Computed values

MN15-L gives Ca2MgS3 (P-3m1) a hole effective mass (harmonic mean over directions) of 0.588 m_e.
PBEsol predicts that Pb3Ti2O5F4 (I4/mmm) (at 8 GPa) (remark: doubtful: two programs disagree under PBEsol) has a hole effective mass (harmonic mean over directions) of 1.450 m_e.
PBEsol predicts that BaAlGeH (P3m1) (+0.5% uniaxial strain along [0001]) has a hole effective mass (harmonic mean over directions) of 0.595 m_e, a strain energy per atom of 0.045 meV/atom and a uniaxial stress σ (positive in tension) of 0.264 GPa.
WC gives a nanosheet of InGa2TeSe2 a hole effective mass (harmonic mean over directions) of 0.225 m_e.
r2SCAN+rVV10 predicts that C10H2F4O2Te (P-1) (remark: doubtful) has a hole effective mass (harmonic mean over directions) of 5.970 m_e.
SG4 predicts that CaLa2SnO6 (R-3) has a hole effective mass (harmonic mean over directions) of 1.310 m_e.
PBEsol+D3(BJ) gives BaCdAsF (P4/nmm) (+1.5% uniaxial strain along [001]) a hole effective mass (harmonic mean over directions) of 0.347 m_e, a strain energy per atom of 0.577 meV/atom and a uniaxial stress σ (positive in tension) of 0.668 GPa.
r2SCAN gives SnGe4Se3Te2 (I4mm) (-2% biaxial strain in the (110) plane) (remark: doubtful: the gap is so narrow that the bands may be inverted) a hole effective mass (harmonic mean over directions) of 0.077 m_e.